crystal; system; method; remark; result
reaction of adsorbed Hf(NH2)F3 to give adsorbed Hf(HF)(NH)F2 on a slab of HfN(100) terminated by Hf/N; -; r²SCAN+rVV10//rev-vdW-DF2; "the same calculation in rev-vdW-DF2 missed its lab check; probably too high; no saddle, and the path may rise further"; barrier along the proposed path, relative to the adsorbed reactant 3.13 eV
the reaction H2* → 2 H* on Ir(111) precovered with 5.8 I per nm²; 1.03 nm² cell; optB88-vdW//rev-vdW-DF2; "the same calculation in rev-vdW-DF2 missed its lab check on clean surfaces' barriers; an adsorbed state may be short-lived; only a state on top of the layer, and a chemisorbed one may have been missed; no saddle, as the path falls straight to the products"; barrier along the proposed path, relative to the adsorbed reactant 0.06 eV
the reaction Zn(C2H5)* → Zn* + C2H5* on Pt(111); -; RPBE//rev-vdW-DF2; no saddle, as the path falls straight to the products; barrier along the proposed path, relative to the adsorbed reactant 0.60 eV
loss of one H atom from adsorbed SiHF3 to the Rh(100) surface, leaving SiF3* and H*; -; r²SCAN+rVV10//rev-vdW-DF2; "the same calculation in rev-vdW-DF2 missed its lab check; it probably has a faster way to split; no saddle was found on the path"; "barrier along the proposed path, relative to the adsorbed reactant 0.09 eV; apparent activation energy along the proposed path, relative to the reactant in the gas phase -0.24 eV"
reaction MoH2Cp2* → MoHCp2* + H* on Mo(321) precovered with 10.8 O per nm²; lateral cell area: 1.67 nm²; RPBE//rev-vdW-DF2; "an adsorbate's ring lies on the surface, and has nearly left its metal; an adsorbed state may be short-lived; it may split as it lands; no saddle, as the path falls straight to the products; the reactant is unbound in this method, so this means little"; barrier along the proposed path, relative to the adsorbed reactant 0.07 eV
the reaction Al(iPr-amd)(C2H5)* → Al(iPr-amd)* + C2H5* on Al-terminated NiAl(100); iPr-amd: N,N'-diisopropylacetamidinate; RPBE//rev-vdW-DF2; "the barrier may be far too high, as the top wasn't joined to the reactant; no saddle, as the path falls straight to the products"; barrier along the proposed path, relative to the adsorbed reactant 0.20 eV
dissociation of MoO2Cl2* into MoO2Cl* and Cl* on the Si-terminated (112) surface of tetragonal MoSi2 precovered with 4.8 Cl atoms/nm²; lateral cell area: 1.24 nm²; RPBE//rev-vdW-DF2; "the surface itself rearranges; the layer rearranges into a higher form than its reference, and a lower one may exist; no saddle, as the path falls straight to the products; the reactant is unbound in this method, so this means little; the top lies below the separated reactants or products"; barrier along the proposed path, relative to the adsorbed reactant -0.08 eV
the reaction Al(C2H5)3* → Al(C2H5)2* + C2H5* on Al-terminated RuAl(100) precovered with 1.9 PF3 per nm²; 1.07 nm² cell; optB88-vdW//rev-vdW-DF2; "the same calculation in rev-vdW-DF2 missed its lab check on clean surfaces' barriers; an adsorbed state may be short-lived; no saddle, and the path may rise further"; barrier along the proposed path, relative to the adsorbed reactant 0.50 eV
bond-breaking step RuOF4* → RuOF3* + fluorine adatom on ruthenium (0001) with a preadsorbed C2H5 density of 4.9 nm⁻²; lateral cell area: 1.02 nm²; RPBE//rev-vdW-DF2; "the layer has a lower arrangement that the search missed; the layer rearranges into a higher form than its reference, and a lower one may exist; the search may have missed a lower arrangement of the layer; the barrier may be far too high, as the top wasn't joined to the reactant; no saddle, as the path falls straight to the products"; barrier along the proposed path, relative to the adsorbed reactant 0.19 eV